| Crystal | System | Theory | Average distance between the defect N and its 4 neighbouring Zn atoms in a supercell of 64 lattice sites sampled at a single k-point [angstrom] |
|---|---|---|---|
| cubic ZnS | N_{S} defect, -1 charge state, T_d symmetry | HSE06 at r²SCAN's lattice | 1.955 |